DFT results

the gas-phase dissociative electron attachment e⁻ + BO → B + O⁻ by CCSD(T)//ωB97X-D3(BJ) (remark: not checked against measurements) → thermodynamic threshold (T = 0 K) 6.80 eV
ZrAl (Cmcm), Zr-Al divacancy by GGA-PBEsol (remark: not checked against measurements) → complex binding energy (Al vacancy and Zr vacancy, energy released on pairing) 0.69 eV
an O vacancy near the interface of SiO2 on the polar faces of GaN, 6.1 Å into the amorphous SiO2 from interface 1, the Ga face, (0001), of GaN against SiO2, total charge 0, reaction: Si-Si + H2O → Si-OH + H-Si by HSE06 + transition-state theory with a kT/h prefactor (remark: one path at one site in one model; may include a change elsewhere in the stack; not checked against measurements) → lg(kf/s⁻¹), ZPE-corrected, at 125 °C 2.6, lg(kf/s⁻¹), ZPE-corrected, at 400 °C 7.0, log10 of the ZPE-corrected reverse rate constant in s⁻¹ at 125 °C -32.2, log10 of the ZPE-corrected reverse rate constant in s⁻¹ at 400 °C -13.6
Sb-doped 3C-SiC (F-43m, 7.6×10²⁰ cm⁻³, 1.56% of C sites substituted), periodic array of neutral dopants, at the undoped r2SCAN lattice, no spin-orbit coupling by LAK on r2SCAN geometries (remark: not checked against measurements) → Fermi-surface band velocity as a fraction of the undoped band's, corrected for folding by the dopant superlattice 1.01, spectral weight retained by the unfolded band at EF 79 %, proportion of the band's wavefunction weight on Sb sites at E = EF 3.8 %, wavefunction weight of the undoped band on the replaced atom at kF 0.4 %
pristine C54 TiSi2(001), Cl atom (in Cl4Ta; bonded to Ta, and to Ti of the surface; Cl-Ta 2.43 Å, Cl-surface Ti 2.43 Å; one of 2 alike) of reacted TaCl5 (split into Cl4Ta (on Si and Ti) and Cl (on Ti)), coverage 0.64 per nm² by r2SCAN on r2SCAN+rVV10 geometries (remark: the thin slab distorts; the surface is metastable, as it has a lower form; other products may be lower) → ground-state Bader charge of Cl -0.64 e, final-state Bader charge of Cl, including the core-hole charge -0.06 e, number of electrons gained by the adsorbate on core-hole formation from Bader analysis, which overestimates the charge transfer 0.67
gas-phase dissociation WF5(OiPr)⁺ → WF4(OiPr)⁺ + F by ωB97M-V//ωB97X-D3(BJ) (remark: not checked against measurements; the ion is at best metastable) → dissociation energy at 0 K 1.97 eV
the reaction Rh(acac)* → Rh(CH3C(O)CHC(CH2)O)* + H* on Rh(211), acac: acetylacetonate by RPBE//rev-vdW-DF2 (remark: this method puts whole depositions too far uphill) → reaction energy with each species adsorbed separately -0.29 eV
polar Pca2₁ HfO2 with cation-site fractions of 12.5% Y and 12.5% Ta, stress-free, one quasi-random Hf24Y4Ta4O64 cell by GGA-PBEsol (remark: not checked against measurements) → lattice constant a 5.242 angstrom, unit-cell edge b 5.039 angstrom, unit-cell dimension along the c axis 5.066 angstrom
ordinary Al–O bond in the vicinity of the interface of amorphous HfO2 on amorphous Al2O3, 0.3 Å into the amorphous Al2O3 from interface 2, total charge 0, reaction: Al-O + H2O → Al-OH + H-O by r2SCAN + transition-state theory with a kT/h prefactor (remark: one path at one site in one model; not checked against measurements) → lg(kf/s⁻¹), ZPE-corrected, at 125 °C 3.7, lg(kf/s⁻¹), ZPE-corrected, at 400 °C 7.7
beta-Si3N4 (0001) (clean surface), O atom (in OH; bonded to H, and to Si of the surface; donating an H bond to N) of reacted H2O (split into OH (on Si) and H (on N)), coverage 0.67 per nm² by PBEsol ΔSCF on r2SCAN+rVV10 geometries (remark: not checked against measurements; the surface is metastable, as it has a lower form; other products may be lower) → shift in O 1s core ionisation energy relative to oxygen attached to 2 H in H2O gas -2.82 eV
elementary step *AlCl → *Al + *Cl on Ru(0001) by optB88-vdW//rev-vdW-DF2 (remark: the same calculation in rev-vdW-DF2 missed its lab check) → activation energy (Ea) relative to the adsorbed reactant state 0.61 eV, apparent activation energy relative to the gas-phase reactant -2.39 eV
Cs_i in CDO (SiCOH), CH3/Si = 2/3, Fermi level at mid-gap by r2SCAN meta-GGA (remark: not checked against measurements; the glass is a bond-switching model) → thermodynamically stable charge state 1 e
amorphous indium gallium zinc oxide with an atomic ratio of In:Ga:Zn = 1:1:4, O atom (neighbours Ga at 1.90 Å (which has 4 O), Zn at 1.94 Å (4 O), Zn at 1.98 Å (3 O), Zn at 2.06 Å (4 O); 3.45 Å from the defect) at an O vacancy (charge 0; the missing O was bonded to 4 Zn; nearest metals Zn at 1.5 Å, Zn at 1.8 Å, Zn at 1.9 Å, Zn at 2.8 Å and Zn at 3.3 Å) by HSE06 on r2SCAN geometries (remark: such values missed their lab check; a learned potential made the glass) → ¹⁷O quadrupolar coupling constant C_Q -1.31 MHz, electric field gradient asymmetry parameter 0.35
elementary step CH3N* + * → CH2N* + H* on NiSi2(111) with Si termination by harmonic transition-state theory on r2SCAN+rVV10//rev-vdW-DF2 (remark: the same calculation in rev-vdW-DF2 missed its lab check on barriers) → log10 k_fwd (s⁻¹) at 200 °C 10.1, log10 k_fwd (s⁻¹) at 300 °C 10.6, log10 k_fwd (s⁻¹) at 400 °C 11.0, log10(k_rev/s⁻¹) at 300 °C, per site at unit coverages 6.3
S substituting for Si at the metastable form of the coincidence interface of Si-terminated NiSi2(111) with N-terminated TiN(111), one solute atom per 0.88 nm², matched at 7:12 surface cells, rotated by 10.9°, TiN strained by -2.8% and -2.8% by r2SCAN meta-GGA (remark: not checked against measurements; an idealized interface, with no sites tried inside the TiN; the clean interface may be only metastable) → energy change on moving the solute from a substitutional site in bulk NiSi2 to the most stable segregation site -1.27 eV
RhAl (Pm-3m), free-standing 1.05 nm thick (110) film, 5 atomic layers, with 8 O atoms/nm² adsorbed in an ordered layer on the top face by r2SCAN meta-GGA → separation of atomic planes 1 and 2 from the top after relaxation 2.176 angstrom, separation of atomic planes 2 and 3 from the top after relaxation 2.080 angstrom, separation of atomic planes 3 and 4 from the top after relaxation 2.103 angstrom
dissociative electron ionisation of an isolated MoClBr4 molecule into MoClBr3⁺, atomic bromine and 2 outgoing electrons by B2GP-PLYP-D3(BJ)//ωB97X-D3(BJ) (remark: not checked against measurements) → thermodynamic threshold (T = 0 K) 9.73 eV
amorphous SiO2 with 4.1 Si-CH3 groups/nm², C atom (in a molecule with no bond to the surface; bonded to H, C and N; 1.4 Å below the adsorbate-free surface's top heavy atom) of intact adsorbed imidazole, coverage 0.69 per nm² by PBEsol ΔSCF on r2SCAN+rVV10 geometries (remark: not checked against measurements; one small patch, and a learned potential made the glass) → core-level C 1s binding-energy shift (relative to C bonded to H, C and N in gaseous imidazole, 1.37 and 1.37 Å from its heavy neighbours) -1.48 eV
elementary step Si2Cl6* + * → SiCl2SiCl3* + Cl* on CoSi2(111) with Si termination by harmonic transition-state theory on r2SCAN+rVV10//rev-vdW-DF2 (remark: the same calculation in rev-vdW-DF2 missed its lab check on barriers) → log10 k_fwd (s⁻¹) at 200 °C 3.7, log10 k_fwd (s⁻¹) at 300 °C 5.3, log10 k_fwd (s⁻¹) at 400 °C 6.3, log10(k_rev/s⁻¹) at 300 °C, per site at unit coverages -4.1, log10 of the probability of reaction per surface impingement from the gas at 300 °C -7.8
amorphous Al2O3 with 7.2 OH per nm², HfCl4 adsorbed on a full inhibitor layer of acetylacetone (enol) (bound by Hacac + OH* → C5H7O2* + H2O; 3.6 per nm²), 1.11 nm² cell by r2SCAN+rVV10 (remark: one patch of a glass that a learned potential made; the slab has a lower form) → d_min(Cl_molecule–H_surface) 2.23 angstrom, shortest Hf–O distance between the molecule and an inhibitor (Hf in the molecule, O in the inhibitor) 2.09 angstrom, precursor Hf height above the top non-hydrogen atom of the undisturbed layer 0.3 angstrom, Q_Bader(adsorbate) -0.11 e
aluminum arsenide, S-for-As substitution, charge +1, no free-carrier scattering, 1e20 defects/cm³, 300 K, relaxation-time approximation by HSE06 (partly with r2SCAN force constants) + T-matrix and Boltzmann transport (remark: the same calculation in r2SCAN missed its lab check on dopants that give free carriers; the defect's scattering is probably a little low) → cut-off frequency below which phonon modes account for 50% of the lattice heat conduction 2.0 THz, phonon mean free path Λ corresponding to a normalized cumulative thermal conductivity of 50% 390 nm
Mg-substituted polar orthorhombic HfO2 with Mg on 3.12% of cation sites and 1.56% of the O sites vacant to compensate it, (111) film at -3% biaxial strain, one quasi-random Hf31MgO63 cell, uniform polarization reversal with oxygen crossing the cation planes, through Pbcm by r2SCAN meta-GGA (remark: the same calculation in r2SCAN+rVV10 missed its lab check; real films switch at far lower fields) → intrinsic coercive field for forward switching, from the steepest slope of the energy path 16.3 MV/cm, theoretical intrinsic coercivity from the steepest slope of the polarization-reversal path, backward 17.7 MV/cm
anatase TiO2 with 1 Sn for Ti in 8 formula units, (001) film at +2% biaxial strain, space group P-42m, the ideal anatase cell's axes a ≤ b by DFT-LDA (remark: not checked against measurements; functionals disagree on whether it's polar; includes local shifts around the defects) → formal-charge ionic polarization 0.0 μC/cm2
a-InGaZnO4 model prepared by cooling at 3 K/ps, O atom (bonded to 1 Ga and 3 Zn; 2.08 Å from the defect) at interstitial H (charge -1; as a hydroxyl; nearest metals Ga at 2.4 Å, Ga at 2.5 Å, Zn at 2.5 Å, Ga at 2.8 Å and In at 2.8 Å) by r2SCAN meta-GGA (remark: not checked against measurements; a learned potential made the glass; the structure isn't a minimum in HSE06; metals trap two of the electrons, and in HSE06 such forms are almost never as stable as charge +1; includes a lasting rearrangement of the glass; without the cell's charged background, about 0.2 eV higher per unit of positive charge; with the core hole its sign may differ) → ΔEB(O 1s, initial state) with respect to the pristine-film O average 0.38 eV, O 1s binding energy shift without final-state effects, relative to the same atom in the absence of the defect 0.17 eV